Compound	Space group	Theory	Result
orthorhombic Sc3Ni4Si4	Immm, orthorhombic	r2SCAN	average Sc vibrational frequency ω_av 222 cm-1; average Ni vibrational frequency ω_av 194 cm-1; average Si vibrational frequency ω_av 321 cm-1
orthorhombic AgBiZnO4	Imma, orthorhombic	r2SCAN	average Ag vibrational frequency ω_av 90 cm-1; average Bi vibrational frequency ω_av 139 cm-1; average Zn vibrational frequency ω_av 153 cm-1; average O vibrational frequency ω_av 376 cm-1
TiTe3O8	Ia-3	r2SCAN	average Ti vibrational frequency ω_av 297 cm-1; average Te vibrational frequency ω_av 177 cm-1; average O vibrational frequency ω_av 418 cm-1
monoclinic Rb3UF7	Cm, monoclinic	r2SCAN+U	average Rb vibrational frequency ω_av 85 cm-1; average U vibrational frequency ω_av 124 cm-1; average F vibrational frequency ω_av 233 cm-1